First-principles data

With optB88-vdW//r²SCAN+rVV10, we obtain for the reaction O-H* + Ru(EtCp)2 → O-Ru(EtCp)* + EtCpH (Ru(EtCp)2 = bis(ethylcyclopentadienyl)ruthenium) at a full inhibitor layer of (dimethylamino)trimethylsilane (bound by SiMe3(NMe2) + H* → SiC3H9* + C2H7N; 2.7 per nm²) on amorphous Al2O3 with 7.2 OH per nm² (1.11 nm² cell) (remark: not checked against measurements; a higher saddle may lie on the way; from a constrained structure, not a true saddle; one patch of a glass that a learned potential made; the slab has a lower form) an E_TS relative to the separated reactants of 2.43 eV, a surface reaction barrier starting from the adsorbed state of 3.49 eV and an increase in TS energy caused by the inhibitor, relative to the uninhibited surface, each at its best site of 1.90 eV.
With rev-vdW-DF2//r²SCAN+rVV10, we obtain for the reaction [C11H19O2]* + Hf(NMe2)4 → NMe2* + [C11H19O2]Hf(NMe2)3* (Hf(NMe2)4 = tetrakis(dimethylamido)hafnium) at a full inhibitor layer of 2,2,6,6-tetramethyl-3,5-heptanedione (enol) (bound by Hthd + OH* → C11H19O2* + H2O; 1.4 per nm²), less one molecule per cell, on a-SiO2 with an OH site density of 4.1 sites/nm² (1.45 nm² cell) (remark: not checked against measurements; from a constrained structure, not a true saddle; one patch of a glass that a learned potential made; the slab has a lower form) an E_TS relative to the separated reactants of 1.12 eV and a surface reaction barrier starting from the adsorbed state of 2.07 eV.
With HSE06-D3(BJ)//r²SCAN+rVV10, we obtain for the reaction [C5H7O2]* + Ru(dmbd)(CO)3 → [C5H7O2]Ru(dmbd)(CO)2* + CO (Ru(dmbd)(CO)3 = tricarbonyl(2,3-dimethylbutadiene)ruthenium) at a full inhibitor layer of acetylacetone (enol) (bound by Hacac + NH2* → C5H7O2* + NH3; 3.4 per nm²), less one molecule per cell, on NH2/NH-terminated amorphous Si3N4 (4.3 NH2/nm², 4.3 NH/nm²) (1.16 nm² cell) (remark: not checked against measurements; an unconfirmed saddle; its edge-sharing tetrahedra may be unusually reactive; one patch of a glass that a learned potential made; the slab has a lower form) an E_TS relative to the separated reactants of 1.21 eV and a surface reaction barrier starting from the adsorbed state of 1.91 eV.
With HSE06-D3(BJ)//r²SCAN+rVV10, we obtain for the reaction [C4H9O3P]H* + HfI4 → [C4H9O3P]HfI3* + HI at a full inhibitor layer of butylphosphonic acid (bound by BuPO3H2 + OH* → PC4H10O3* + H2O; 3.3 per nm²), less one molecule per cell, on a-HfO2 with an OH site density of 6.7 sites/nm² (1.19 nm² cell) (remark: not checked against measurements; one patch of a glass that a learned potential made) an E_TS relative to the separated reactants of -0.97 eV, a surface reaction barrier starting from the adsorbed state of 1.06 eV, a final-state energy with products adsorbed, relative to reactants at infinite separation of -2.37 eV and a ΔE, separated reactants → separated products of -1.50 eV.
Calculations on the reaction [C2H2N3]* + MoO2Cl2 → Cl* + [C2H2N3]MoO2Cl* at a full inhibitor layer of 1,2,4-triazole (bound by triazole → C2H2N3* + ½ H2; 5.6 per nm²), less one molecule per cell, on clean TiN(100) (1.78 nm² cell) with r²SCAN+rVV10 (remark: not checked against measurements) yield an E_TS relative to the separated reactants of -0.85 eV and a surface reaction barrier starting from the adsorbed state of 1.15 eV.
With rev-vdW-DF2//r²SCAN+rVV10, we obtain for the reaction Hf(MeCp)2Me(OMe) → C14H19HfO* + H* (by C-H scission; Hf(MeCp)2Me(OMe) = methoxo(methyl)bis(methylcyclopentadienyl)hafnium) at a full inhibitor layer of ethanol (bound by EtOH → C2H5O* + ½ H2; 6.7 per nm²) on bare W(110) (1.48 nm² cell) (remark: not checked against measurements; an unconfirmed saddle; its electronic state is in doubt; the inhibitors move aside, over an unknown barrier) an E_TS relative to the separated reactants of 2.38 eV, a surface reaction barrier starting from the adsorbed state of 3.02 eV and an increase in TS energy caused by the inhibitor, relative to the uninhibited surface, each at its best site of 4.77 eV.
Calculations on the reaction [C2H3O2]* + Zr(NMe2)4 → NMe2* + [C2H3O2]Zr(NMe2)3* (Zr(NMe2)4 = tetrakis(dimethylamido)zirconium) at a full inhibitor layer of acetic acid (bound by AcOH + OH* → C2H3O2* + H2O; 4.5 per nm²), less one molecule per cell, on hydroxylated m-ZrO2(-111) surface (4.5 bridging OH/nm²) (1.33 nm² cell) with HSE06-D3(BJ)//r²SCAN+rVV10 (remark: not checked against measurements; from a constrained structure, not a true saddle; the constraint may raise the top) yield an E_TS relative to the separated reactants of 0.04 eV and a surface reaction barrier starting from the adsorbed state of 1.17 eV.
With r²SCAN+rVV10, we obtain for the reaction HfCl4 → HfCl3* + Cl* at a full inhibitor layer of trimethylamine (bound by NMe3 → C3H8N* + ½ H2; 3.2 per nm²), less one molecule per cell, on pristine Ru(0001) (1.57 nm² cell) (remark: not checked against measurements) an E_TS relative to the separated reactants of -2.11 eV, a surface reaction barrier starting from the adsorbed state of 0.37 eV, an increase in TS energy caused by the inhibitor, relative to the uninhibited surface, each at its best site of 0.70 eV and a final-state energy with products adsorbed, relative to reactants at infinite separation of -2.36 eV.
With optB88-vdW//r²SCAN+rVV10, we obtain for the reaction [C4H9S]* + HfCl4 → Cl* + [C4H9S]HfCl3 at a full inhibitor layer of butanethiol (bound by BuSH → C4H9S* + H*; 5.1 per nm²) on bare TiSi2 (C54) (001) (1.57 nm² cell) (remark: not checked against measurements; a higher saddle may lie on the way; from a constrained structure, not a true saddle; other bonds change too; the slab has a lower form) an E_TS relative to the separated reactants of 2.01 eV and a surface reaction barrier starting from the adsorbed state of 2.57 eV.
With r²SCAN+rVV10, we obtain for the reaction Si-O + H2O → Si-OH + H-O of one molecule with one Si-O bond in borosilicate glass with an atomic ratio B:Si = 4:15 (modeled as Si30B8O72) (at one 1.62 Å bond picked as typical, with the attacked Si bonded to 4 O, and the leaving O to 2 Si at an angle of 136° to the bond) (remark: barely checked against measurements; the glass is a bond-switching model; probably about 0.2 eV too low, to judge by coupled cluster on molecules; the highest of 2 saddles) an E_TS (vs. free gas + empty glass) of 1.23 eV and an energy barrier relative to the most stable pre-reaction complex at the bond of 1.32 eV.
With optB88-vdW//r²SCAN+rVV10, we obtain for the reaction Hf(OtBu)4 → Hf(OtBu)3* + OtBu* (Hf(OtBu)4 = tetrakis(tert-butoxo)hafnium) at a full inhibitor layer of butanethiol (bound by BuSH → C4H9S* + ½ H2; 6.1 per nm²), less one molecule per cell, on pristine Cu(111) (1.48 nm² cell) (remark: not checked against measurements; a surface atom is drawn up, over an unknown barrier; from a constrained structure, not a true saddle) an E_TS relative to the separated reactants of 3.14 eV, a surface reaction barrier starting from the adsorbed state of 4.37 eV and an increase in TS energy caused by the inhibitor, relative to the uninhibited surface, each at its best site of 3.90 eV.
Calculations on the reaction Si-Si + HF → Si-F + H-Si of one molecule with one Si-Si bond in silicon-rich amorphous SiN:H network in which H makes up 13% of the atoms (Si52N56H16 cell) (at one 2.56 Å bond picked for a low transition state, with the attacked Si bonded to 1 H, 2 N and 1 Si, and the leaving Si to 1 N and 3 Si at angles of 89°, 118° and 126° to the bond) with PBE0-D3(BJ) on r²SCAN+rVV10 geometries (remark: barely checked against measurements; the glass is a bond-switching model; other bonds change too; probably about 0.2 eV too low, to judge by coupled cluster on molecules; the highest of 4 saddles; a higher saddle may lie on the way) yield an E_TS (vs. free gas + empty glass) of 0.35 eV and an energy barrier relative to the most stable pre-reaction complex at the bond of 1.01 eV.